Computed values

formula, space group, theory, remark, relative total energy (I212121 phase taken as zero) [meV/atom]
PNO, "P3_2, No. 145", HSE, doubtful: it includes the strain energy of another functional's geometry, 35.35